Simulation summary

formula & space group & system & theory & remark & result \\
\hline
the reaction Al(N(CH3)2)Cl* → Al(N(CH3)2)* + Cl* on Al/Cu-terminated θ-CuAl2(101) & - & - & harmonic transition-state theory on rev-vdW-DF2 & this method missed its lab check on barriers & log10 of the forward rate constant in s⁻¹ at 200 °C 4.7; log10 of the forward rate constant in s⁻¹ at 300 °C 6.2; log10 of the forward rate constant in s⁻¹ at 400 °C 7.1; lg(k_rev/s⁻¹) at 300 °C, site-normalised, unit coverages 8.2 \\
heavily doped InSb (F-43m) with 6.25% substitution of Sb by Bi ([Bi] = 9.0×10²⁰ cm⁻³) & - & neutral dopants in a periodic supercell, lattice constants fixed at the undoped r2SCAN+rVV10 values, without SOC & DFT (r2SCAN) & not checked against measurements & dopant scattering strength for electrons 0.72 eV from the band edge at scattering vector 0.96 Å⁻¹, as rms matrix element times cell volume 28 eV Å³ \\
(101) surface of α-cristobalite SiO₂ with 4.9 Q³ silanols per nm² & - & reaction O-Ta(NtBu)(NMe2)2* + NH3 → O-Ta(NtBu)(NH2)(NMe2)* + HNMe2 (co-reactant's ligand exchange; following O-H* + Ta(NtBu)(NMe2)3 → O-Ta(NtBu)(NMe2)2* + HNMe2; the grafted Ta is bonded to one O of the surface), A_cell = 1.63 nm² & r2SCAN+rVV10 & this method missed its lab check on barriers; a lower path may exist & forward barrier from the adsorbed state 0.92 eV; transition-state energy relative to the separated reactants 0.17 eV; activation barrier for the reverse reaction, starting from the adsorbed products 0.68 eV; overall energy barrier including desorption (largest rise from any state to a subsequent one) 0.95 eV \\
CHOH adsorbed on Ru(0001) precovered with 4.9 C2H5 per nm² & - & 1.02 nm² cell & rev-vdW-DF2 & the layer rearranges into a higher form than its reference, and a lower one may exist; an adsorbed state may be short-lived; the layer has a lower arrangement that the search missed; the search may have missed a lower arrangement of the layer & d_min(C–Ru), adsorbate C to surface Ru 2.05 Å; d_min(H–Ru), adsorbate H to surface Ru 1.75 Å; internal C-H bond length of the adsorbate 1.25 Å; internal C-O bond length of the adsorbate 1.40 Å; internal O-H bond length of the adsorbate 0.98 Å \\
an adatom of Cl on the Se face on free-standing monolayer WSSe (Janus 2H) & - & - & hybrid DFT (HSE06) & not checked against measurements & defect formation energy in the neutral charge state, with the chemical potential set by Cl₂ gas 0.66 eV \\
amorphous GaZnO_x (Ga/Zn = 1/5) & - & Zn atom (bonded to 4 O; 3.76 Å from the defect) at an O vacancy with one H 2.6 Å away (charge -1; as H on metal; the missing O was bonded to 1 Ga and 2 Zn; the metals nearest to the vacant site are Zn at 1.4 Å, Zn at 1.5 Å, Zn at 1.8 Å, Ga at 2.5 Å and Zn at 2.9 Å) & LAK on r2SCAN geometries & such values missed their lab check; a learned potential made the glass; it may ionize in a larger cell; metals trap two of the electrons, and in HSE06 such forms are almost never as stable as charge +1 & zinc-67 quadrupolar coupling C_Q 13.3 MHz \\
amorphous InZnO_x (In/Zn = 1/2) & - & Zn atom (with a share of the trapped electrons; neighbours O at 1.92 and 1.98 Å; nearest metal Zn at 2.40 Å; 2.07 Å from the defect) at an O vacancy holding one H (charge -1; as H on metal; the missing O was bonded to 1 In and 3 Zn; nearest metals Zn at 1.9 Å, Zn at 2.1 Å, In at 2.3 Å, Zn at 2.4 Å and Zn at 2.8 Å) & HSE06 on r2SCAN geometries & such values missed their lab check; a learned potential made the glass; it may ionize in a larger cell; metals trap two of the electrons, and in HSE06 such forms are almost never as stable as charge +1 & zinc-67 quadrupolar coupling C_Q 45.9 MHz; η_Q 0.34 \\
clean In₀.₅Ga₀.₅As(110) & - & O atom (bonded to 2 O) of intact adsorbed O3, adsorbate coverage of 0.69 per nm² & PBEsol ΔSCF on r2SCAN+rVV10 geometries & not checked against measurements; the alloy is an ordered stand-in; at best metastable, as a reacted form is lower; less sure, as electrons probably drifted into a level that the hole pulls down & O 1s chemical shift relative to O with 2 O neighbors in gas-phase O₃ -9.13 eV \\
amorphous Ga-Zn oxide (Ga:Zn = 5:1) & - & O atom (bonded to 3 Ga; 3.00 Å from the defect) at an O vacancy (charge 0; the missing O was bonded to 3 Ga; nearest metals Ga at 1.5 Å, Ga at 1.6 Å, Ga at 2.1 Å, Ga at 3.6 Å and Ga at 3.7 Å) & HSE06 on r2SCAN geometries & such values missed their lab check; a learned potential made the glass & electric quadrupole coupling constant C_Q of the O-17 nucleus 6.27 MHz \\
OsAl & Pm-3m & free-standing 1.95 nm thick (100) film, 13 atomic layers, both faces Al-terminated, 300 K, current along [010] & DFT (r2SCAN) & not checked against measurements & ballistic-limit G/W 26.2 G₀/nm; ballistic conductance normalised to cross-sectional area 1.04 ×10¹⁵ S/m²; ballistic conductance per area normalized to the bulk value 0.828; electrical conductivity normalized to the bulk value for the same constant relaxation time 0.726 \\
the reaction SiHCl3* → SiCl3* + H* on Si-terminated tetragonal MoSi2(112) precovered with 14.5 F per nm² & - & 1.24 nm² cell & optB88-vdW//rev-vdW-DF2 & the same calculation in rev-vdW-DF2 missed its lab check on clean surfaces' barriers; the surface itself rearranges; the layer has a lower arrangement that the search missed; the layer rearranges into a higher form than its reference, and a lower one may exist; may include a further rebuilding of the surface & barrier height from the adsorbed reactant to the transition state 1.65 eV \\
reaction AlCpCl2* → AlCpCl* + Cl* on Al/Cu-terminated η2-CuAl(001) (axes b < c < a) & - & - & rev-vdW-DF2 & - & stretched Al-Cl bond length in the TS geometry (bond breaking) 2.93 Å; imaginary frequency of the transition state (magnitude, rigid slab) 43 cm⁻¹; q_ads(TS), net Bader charge -0.73 e; zero-point energy contribution to the forward activation barrier 0.00 eV \\
CHF₃(ads) on clean Ta(110) & - & non-dissociative adsorption, θ = 0.81 nm⁻² & r2SCAN+rVV10 & - & d_min(F_ads-Ta_surf) 2.73 Å; largest change in carbon-fluorine bond length on adsorption 0.031 Å; largest change in carbon-hydrogen bond length on adsorption 0.001 Å \\
substitutional hafnium (Hf_In) near the interface in an amorphous HfO₂-on-In₃GaZn₂O₈ stack, both layers amorphous & - & z = 3.1 Å into a-In₃GaZn₂O₈ (z = 0 at interface 1), bonding neighbors: 5 O & TASK & one site in one model; shallow levels aren't counted & q for E_VBM ≤ E_F ≤ E_CBM in a-In₃GaZn₂O₈ 1 e \\
magnesium impurity at the CSL Σ9 (221)[11̄0] symmetric tilt boundary in fcc iridium & - & 0.89 nm² per solute atom & DFT (PBEsol) & the same calculation in r2SCAN missed its lab check & segregation energy at the preferred site with respect to the substitutional position in bulk Ir (negative = exothermic) -0.20 eV \\
Al₃Hf & I4/mmm, no. 139 & Hfᵢ, D0_22 structure & r2SCAN + transition-state theory with r2SCAN vibrations & this method missed its lab check on diffusion in compounds; its lowest form is Hf on Al's site plus Al interstitial; a lower path may exist & log10 of the basal-plane defect diffusion coefficient in cm²/s at 300 °C -15.9 \\
third transition state for Si–Ge bond cleavage in Si(GeH₃)(OH)F-GeH₃ (SiGe cluster model) by HF in water & - & 3 further explicit waters, etchant at 1 mol/L, associative path; at this point: 2 H transfers & B3LYP-D4/C-PCM & - & Si–Ge distance to the leaving group 4.270 Å; magnitude of the imaginary wavenumber 658 cm⁻¹ \\
wurtzite aluminum nitride & - & Li_Al, charge 0, spin 1, about Cs symmetry, nucleus: Al with 4 N at 1.87 to 1.89 Å, 1.89 Å from the atom with the most spin, mean of 2 alike & hybrid DFT (HSE06) & the isotropic part lacks core polarization & ²⁷Al isotropic hyperfine coupling constant -13.9 MHz; b(²⁷Al) = (A_∥ − A_iso)/2 0.61 MHz \\
reaction Ta(NH2)Cp(CO)2* → Ta(NH2)Cp(CO)* + CO* on N-terminated ε-TaN(10-11) & - & - & harmonic transition-state theory on RPBE//rev-vdW-DF2 & - & log10 of the forward rate constant in s⁻¹ at 200 °C 9.7; log10 of the forward rate constant in s⁻¹ at 300 °C 10.3; log10 of the forward rate constant in s⁻¹ at 400 °C 10.7; lg(k_rev/s⁻¹) at 300 °C, site-normalised, unit coverages 6.1 \\
hafnium silicate & I4₁/amd, no. 141 & Ni_Hf, charge -1, spin 3/2, about Cs symmetry, nucleus: O with 1 Si at 1.62 Å, 1 Hf at 2.10 Å and 1 Ni at 2.13 Å, 2.13 Å from the atom with the most spin, mean of 2 alike & DD-PBE0 on HSE06 geometries & - & ¹⁷O isotropic hyperfine coupling constant -18.4 MHz; axial component of the ¹⁷O hyperfine tensor, (A∥ − A_iso)/2 -9.85 MHz; e²qQ/h for ¹⁷O 4.24 MHz; integrated spin magnetization in the atom's Voronoi volume 0.160 electrons \\
LiNbO3-type lithium tantalate & - & Au_Ta & hybrid DFT (HSE06) & - & minimum stable charge q_min -4 e \\
cassiterite (tin dioxide) & - & Hg_Sn, -1 charge state, S = 1/2, approximate C2h symmetry & hybrid DFT (HSE06) & - & total mercury spin population 0.28 electrons; total oxygen spin population 0.71 electrons; total tin spin population 0.00 electrons \\
LaAlO₃ glass & - & reaction Al-O + H2O → Al-OH + H-O of one molecule with one Al-O bond, Al–O scission at a site chosen as representative, 1.73 Å bond, target Al bound to 4 O, leaving-group O shared by 2 Al and 2 La at 84°, 118° and 131° to the cleaved bond & transition-state theory on r2SCAN+rVV10 & not checked against measurements; a learned potential made the glass; other bonds change too; the search is unsure in glasses with a metal; includes the molecule's move from another atom, where it may react more easily; the attacked bond doesn't fully break; no tunnelling or back reaction & log10 of the rate constant in s⁻¹ from the pre-reaction complex at 400 °C 2.1; log10 of the rate constant in s⁻¹ from the pre-reaction complex at 900 °C 6.9 \\
GaInSe₂Te monolayer of the α-In₂Se₃ structure type, stacked Se-Ga-Te-In-Se upward from the bottom & - & polar form: fourfold metal down, structure: reversed, fourfold metal up, lattice of the polar form & DFT (LDA) & not checked against measurements & ΔV (vacuum above minus vacuum below) 0.935 V \\